First-principles data

Formula, Space group, Functional, Result
DyCuCd, "P-62m, no. 189", DFT (r2SCAN), average Dy Bader charge 1.50 e; average Cu Bader charge -0.95 e; average Cd Bader charge -0.54 e
RbGa₃(SeO₃)₂F₆, "P6₃mc, no. 186", r2SCAN+SOC, spin splitting of the valence band 0.00 meV; magnitude of the conduction-band spin splitting 11 meV; spin-splitting parameter α of the conduction band 0.14 eV Å
Na3Cd2Cl7, Cmc21, r2SCAN shifted to the HSE06 gap, long-wavelength refractive index 1.73; electronic contribution to the dielectric constant 2.98; RI at 589 nm 1.76; Δn (long-wavelength limit) 0.002; birefringence at 589 nm 0.003; Vd 35
ZrMo₂Al₄, "I4/mmm, no. 139", DFT (r2SCAN), ⟨V_Bader⟩(Zr) 16.1 Å3; ⟨V_Bader⟩(Mo) 21.8 Å3; ⟨V_Bader⟩(Al) 13.8 Å3
InGaS2, I4/mcm, DFT (r2SCAN), 11 component of the elastic stiffness tensor in Voigt notation 70.7 GPa; 12 component of the elastic stiffness tensor in Voigt notation 24.0 GPa; 13 component of the elastic stiffness tensor in Voigt notation 12.3 GPa; 33 component of the elastic stiffness tensor in Voigt notation 119 GPa; 44 component of the elastic stiffness tensor in Voigt notation 26.8 GPa; 66 component of the elastic stiffness tensor in Voigt notation 16.4 GPa
Mn₂CrGe, "F-43m, no. 216", DFT (r2SCAN), real relative permittivity (n² − k²) at 633 nm 3.3; absorptive part ε2 of the complex permittivity for 633 nm light 13
Ca7Cu17O24, Pm, DFT (r2SCAN), minimum Cu–O interatomic distance 1.87 Å; minimum Ca–O interatomic distance 2.21 Å
Ti, "R-3m, no. 166", DFT (r2SCAN), color coordinate L* 80; a* 1; b* coordinate in CIELAB colour space 3; C* 3